Calculated properties

| Compound | Functional | Remark | Distance to the nearest W atom (at the easiest hop's saddle) [Å] | Height above the clean surface's outermost atom (at the easiest hop's saddle) [Å] | Bader charge (at the easiest hop's saddle) [e] | Magnitude of its Hirshfeld spin moment (at the easiest hop's saddle) [μB] |
|---|---|---|---|---|---|---|
| copper adatom on tungsten (100) | r2SCAN+rVV10 | the slab's magnetism may be an artefact | 2.51 | 2.14 | -0.27 | 0.00 |